Formula; Symmetry; Theory; Result
tetragonal NbNiSr2O6; No. 87; DFT (r2SCAN); mean Ni spin magnetic moment including the spin polarization it induces 1 μ_B
cubic PbVO3; Pm-3m; DFT (r2SCAN); mean V spin magnetic moment including the spin polarization it induces 1 μ_B
tetragonal In2FeO4; No. 141; r2SCAN+U; mean Fe spin magnetic moment including the spin polarization it induces 4 μ_B
MnCrF4; P21/c; r2SCAN+U; "mean Mn spin magnetic moment including the spin polarization it induces 5 μ_B; mean Cr spin magnetic moment including the spin polarization it induces 4 μ_B"
AlV2F9; P-3m1; r2SCAN+U; mean V spin magnetic moment including the spin polarization it induces 2 μ_B
tetragonal CoRb5O2Se; No. 123; r2SCAN+rVV10; mean Co spin magnetic moment including the spin polarization it induces 2 μ_B
orthorhombic Mn2SiB2; No. 65; DFT (r2SCAN); mean Mn spin magnetic moment including the spin polarization it induces 2.29 μ_B
monoclinic MnO5Se; No. 15; r2SCAN+U; mean Mn spin magnetic moment including the spin polarization it induces 3 μ_B